Computed values

DFT (PBE) predicts that cubic ordered Mg0.75Zn0.25Te (space group P-43m, no. 215) has a highest phonon frequency at q = 0 for the cell used in the calculation of 265.1 cm^-1 and a mixing energy relative to MgTe and ZnTe in the F-43m structure of 11.23 meV per atom.
HSE06@PBE gives the tetragonal GaAl2As3(100) surface (space group I-4m2, no. 119) (t_film = 4.0 Å) an ionization potential (IP) of 5.92 eV.
DFT (PBEsol) predicts that the rhombohedral PtCuAl4(11-20) surface (space group R-3m, no. 166) (t_film = 4.1 Å) has a surface energy γ of 1.48 J m⁻².
DFT (r2SCAN) gives the tetragonal TaGa2Al(100) surface (space group I-4m2, no. 119) (t_film = 7.6 Å) a work function of 4.50 eV.
DFT (r2SCAN) gives the V_Si^{×} defect (site 3 of 9) in rhombohedral Si9C (space group R3m, no. 160) (40 atoms per supercell) a DOS within ~0.4 eV of E_F of 0.105 states/eV per atom.
PET-MAD-S 1.6+D3(BJ) (machine-learned potential) predicts that Cd4Zn2Te5S (space group P1) has a bulk elastic modulus of 45 GPa.
HSE06@PBE gives the monoclinic ordered Sn0.5Si0.5O2(010) surface (space group P2_1/c, no. 14) (t_film = 6.8 Å) a theoretical band-gap energy of 3.72 eV.
PBE0@PBE gives the (11-20) surface of HfSiC2 (space group R3m) (8.2 Å film) a theoretical minimum direct energy gap of 2.274 eV.
RPBE+D3 gives the (10-10) surface of wurtzite ZnTe (space group P63mc) (15.1 Å film) (remark: doubtful: it includes the strain energy of another functional's geometry) a surface energy γ of 0.32 J m⁻². Experiment gives ZnTe (F-43m) a surface energy of 0.56 J/m² ((110) face, fracture energy, fracture experiments).
DFT (PBEsol) predicts that the (11-20) surface of In4AlP5 (space group R3m) (6.1 Å film) has an average nearest-neighbor distance ⟨d_NN⟩ of 2.471 Å, a slab thickness d between the centres of the outermost atoms of 4.648 Å and a minimum atomic pair distance r_min of 2.321 Å.
DFT (LDA) predicts that a (001)-oriented slab of Pt2Ni3Cu (approximately 12 Å in thickness, {101}-oriented in the parent tetragonal frame, cobalt in place of the outermost nickel) has an average nearest-neighbor distance ⟨d_NN⟩ of 2.475 Å, a vertical distance between the top and bottom atoms of 10.36 Å and a minimum distance d_min from a substitution site to any atom in the rest of the slab of 2.405 Å.
PBE+D3(BJ) predicts that the V_Ga^{×} defect (next to 1 Ga and 3 Te) in rhombohedral ordered GaTe0.5Se0.5 (space group R3m, no. 160) (28 atoms per supercell, pure elements as reference) has a formation energy of 2.15 eV.
DFT (r2SCAN) gives the V_Si^{×} defect (site 9 of 11) in monoclinic GeSi11 (space group Cm, no. 8) (36 atoms per supercell) a mean outward displacement of first-shell atoms from the defect site of -0.104 Å and a maximum host-atom displacement of 0.226 Å.
LAK predicts that the rock-salt MgSe(110) surface (t_film = 11.7 Å) (remark: doubtful: it includes the strain energy of another functional's geometry) has a surface energy γ of 0.73 J m⁻².
DFT (r2SCAN) predicts that tetragonal ordered Ta2.5Nb0.5Sb (space group P-4m2, no. 115) has a theoretical band-gap energy of 0.00 eV.
DFT (PBE) gives the rock-salt HfN(001) surface (t_film = 6.7 Å) a DOS within ~0.2 eV of E_F of 0.322 states/eV per atom.